Calculations on BaDy₂CoO₅ (Immm, no. 71) with r2SCAN yield a mean field temperature without 4f moments of 331 K, a Curie Weiss temperature without 4f moments of -323 K, a magnon bandwidth of 60 meV, a fastest magnon speed of 34 km/s and a slowest magnon speed of 0.50 km/s.